| compound | system | functional | remark | result |
|---|---|---|---|---|
| amorphous InGaZnO4 with 6.9 OH per nm² | Ta atom (in C8H20N2OTa; bonded to 2 N and O, and to 3 O of the surface) of the adsorbed product of the step O-Ta(NtBu)(NEt2)2* + H2O → O-Ta(NtBu)(NEt2)(OH)* + HNEt2 (earlier: Ta(NtBu)(NEt2)3 binds at O-H and loses NEt2 as HNEt2), coverage 0.86 per nm² | HSE06 ΔSCF on r2SCAN+rVV10 geometries | not checked against measurements; one small patch, and a learned potential made the glass; the surface is metastable, as it has a lower form; the product may have lower forms; less sure for a transition metal in a compound | core-level Ta 4f7/2 binding-energy shift (relative to Ta bonded to 4 N in gaseous Ta(NtBu)(NEt2)3) 0.14 eV |
| interstitial Ir solute atom in hydrogen-containing amorphous silicon nitride (SiN:H, 20% H) | charge +1, mean over cells | PBEsol on r2SCAN geometries | not checked against measurements; the glass is a bond-switching model; a lower path may be missing | E<sub>m</sub> for migration 10 Å away from the lowest-energy site 4.03 eV |
| amorphous form of In<sub>2</sub>O<sub>3</sub> | O atom (bonded to 3 In at 2.06 to 2.12 Å) (the higher in coupling of 2 such), defect-free, quenched sample 6 | HSE06 on r2SCAN geometries | such values missed their lab check; a learned potential made the glass | ¹⁷O QCC (C_Q) 6.15 MHz |
| interstitial C near the interface between nitrided SiO<sub>2</sub> and the polar faces of 4H-SiC | 0.6 Å into the amorphous SiO2 from interface 2, the C face, (000-1), of 4H-SiC against nitrided SiO2, bonded to 1 C + 3 Si at charge +2, bonded to 1 C + 2 Si at charge -4, Fermi level at the VBM of 4H-SiC, against graphite | HISS | one site in one model; includes a wider rearrangement of the stack; the defect moves or rebonds away from this site; not checked against measurements | E<sub>f</sub> (q = -1) 5.80 eV |